Compound & Symmetry & Method & Result \\
\hline
Ag2ScAlO4 & P-3m1 & r²SCAN shifted to the HSE06 gap & photon energy hν at the 1 per micron onset of direct absorption 4.41 eV; theoretical offset of the absorption onset above the band gap 1.45 eV; photon energy hν at the 10 per micron onset of direct absorption 4.45 eV; coefficient of direct absorption for 589 nm light 0.00 per μm; ideal solar cell efficiency for a 0.5 μm thick absorber with direct absorption only 0.0 % \\
CsAuSiH6 & P1 & HSE06 & theoretical E$_g$ 4.84 eV \\
LaCuAuSn2 & P4/nmm & r²SCAN & volume per atom 22.8 Å³ per atom \\
ZnTa$_5$ & P4/mmm & r²SCAN & plasma frequency ω$_p$ 5.16 eV; root-mean-square Fermi velocity 4.49 ×10⁵ m/s; ρ$_0$ × λ 8.82 ×10⁻¹⁶ Ω m²; smallest principal plasma frequency 3.12 eV; ħω_p (max) 5.92 eV; ρ × λ (best axis) 6.69 ×10⁻¹⁶ Ω m² \\
ZrSc$_2$F$_{11}$ & Ibam & r²SCAN & minimum Sc–F interatomic distance 2.03 angstrom; nearest-neighbour F–F distance 2.04 angstrom; minimum Zr–F interatomic distance 2.11 angstrom \\
RbTlFe2I8 & C2/m & HSE06 & theoretical E$_g$ 2.18 eV \\
SbBO$_3$ & P-1 & HSE06 & theoretical E$_g$ 3.96 eV \\
Pt$_3$RuZr$_2$Si$_4$ & P-4m2 & r²SCAN & shear modulus G 72.4 GPa; modulus of elasticity in tension 193 GPa; Poisson's ratio 0.34; mass per unit volume 10.2 g/cm^3; B 197 GPa; universal anisotropy index A^U 0.43 \\
CsTbZnSe3 & Cmcm & r²SCAN+rVV10 & compression modulus 29 GPa \\
Sr2CeZnS5 & Cmc21 & r²SCAN shifted to the HSE06 gap & refractive index along the a axis at 589 nm 2.66; n (E ∥ b, λ = 589 nm) 2.68; n (E ∥ c, λ = 589 nm) 2.50 \\
C$_{12}$H$_8$Hg$_2$I$_4$N$_6$ & P-1 & r²SCAN+rVV10 shifted to the HSE06 gap & refractive index at 589 nm in a direction 22° from the a axis 2.10; n (λ = 589 nm, E at 44° to b) 2.47; n (λ = 589 nm, E at 20° to c) 2.52 \\
SnZnRhLi & F-43m & r²SCAN & minimum Li–Sn interatomic distance 2.70 angstrom; minimum Li–Zn interatomic distance 2.70 angstrom; minimum Rh–Zn interatomic distance 2.70 angstrom \\
TaNbW2B4 & Pmm2 & r²SCAN & ρλ product along the least favorable axis 13.2 ×10⁻¹⁶ Ω m² \\
ThRb$_2$Cl$_8$ & C2/m & r²SCAN+rVV10 & average QTAIM atomic volume of Rb 28.9 Å^3; average QTAIM atomic volume of Th 20.2 Å^3; average QTAIM atomic volume of Cl 34.4 Å^3 \\
CuS$_2$Cl & P2$_1$/c & r²SCAN with spin–orbit coupling & spin-orbit-induced spin splitting in the valence band 0.00 meV; valence-band spin-splitting constant 0.00 eV Å; conduction-band spin splitting Δ$_c$ 0.00 meV; spin-splitting coefficient α for conduction electrons 0.00 eV Å \\
C8H18N2S & P-1 & r²SCAN+rVV10 & band gap pressure coefficient -127 meV/GPa; theoretical slope of E$_g$ versus the natural logarithm of volume 1.13 eV; theoretical volume deformation potential of the minimum direct band gap 1.07 eV; B 8.9 GPa \\